{"compound": "Mo1 O6 Sr3", "space_group": "No. 148", "method": "DFT (r2SCAN)", "ρ_calc [g/cm3]": 4.74, "ΔE vs. competing phases [meV/atom]": 27, "atomisation energy per atom [eV atom⁻¹]": 5.64}